compound	symmetry	system	theory	remark	result
L12 TaCo3	Pm-3m	As substituting for Co, 1 in 24	HISS	-	DOS near E_F (about ±0.4 eV) 0.324 states/eV per atom
GaMg₂PN₄	Pmn2₁	point defect S_{N} (site 3 of 3), 1 in every 16 substituted	r²SCAN	-	cell parameter a 6.407 Å; b 5.678 Å; cell parameter along the c axis 5.097 Å; mean distance between the dopant and the closest atom 2.193 Å; change in average atomic volume 5.561 %
AlAu₅Mn	P4/mmm	point defect Mn_{Al}⁰, 28-atom simulation cell	GGA-PBEsol	-	DOS near E_F (about ±0.4 eV) 0.402 states/eV per atom; DOS spin polarization near E_F 1.86 %; total spin moment per cell 3.828 μB; maximum local spin moment 4.226 μB
Cu₂Rh₄Sc₂B	I4/mmm	point defect Sc_{Cu}⁰, 36-atom cell, chemical potentials of the pure elements	r²SCAN	-	defect formation enthalpy ΔH_f -0.22 eV
YIn3Te4	R-3m	-	HSE	-	DOS near E_F (about ±0.4 eV) 0.218 states/eV per atom
GaSc₄C₂Sb(11-20) surface	P-6m2	8.3 Å slab	LDA	-	electron work function 3.19 eV
perovskite cesium cadmium fluoride	-	point defect Mg_{Cd}, 1 in every 7 substituted	GGA-PBEsol	-	substitution energy -3.96 eV
Fe₄MoTa(10-10) surface	P-3m1	12.1 Å slab	r²SCAN	doubtful	electron work function 4.42 eV
Nb₃Se₄	P6₃/m	point defect Rh_{Nb}, dopant: Rh, 8.33%	r²SCAN	-	cell parameter a 10.12 Å; cell parameter along the c axis 3.491 Å; ⟨d⟩ from the doped site to its 8 NNs 2.740 Å; change in average atomic volume 0.508 %
WTiZr₃Si₃	P-6c2	-	r2SCAN-L	-	DOS near E_F (about ±0.4 eV) 0.601 states/eV per atom
A-site-ordered perovskite V₄Mn₃CaO₁₂	-	point defect Fe_{V}, 1 in every 8 substituted	GGA-PBEsol	-	DOS near E_F (about ±0.4 eV) 0.546 states/eV per atom; DOS spin polarization near E_F 27.22 %; total spin moment per cell 37.55 μB; maximum local spin moment 3.523 μB
Ba4CaMg3Ge4	Pm	-	r²SCAN	-	calculated energy gap 0.33 eV